DFT results

We ran VASP (PBEsol) on Cu2O (dopant: Na, doping density: 10^17/cm³, growth: 450 °C at anion share 0.5) and found that its acceptor level measured from the valence-band edge is 0.145 eV.